crystal, case, functional, remark, quadrupole coupling C_Q of ¹⁷O [MHz], field-gradient asymmetry η
amorphous InGaZnO4 of low density (5.53 g/cm³), "O atom (of a hydroxyl; neighbours In at 2.19 Å (which has 5 O), In at 2.30 Å (6 O); H at 0.970 Å; 0.97 Å from the defect) at interstitial H (charge -1; as a hydroxyl; nearest metals In at 2.5 Å, In at 2.7 Å, Ga at 2.9 Å, In at 3.0 Å and Ga at 3.0 Å)", LAK on r2SCAN geometries, "such values missed their lab check; a learned potential made the glass; it may ionize in a larger cell; metals trap two of the electrons, and in HSE06 such forms are almost never as stable as charge +1; the sign means little, as η is near 1", -6.78, 0.79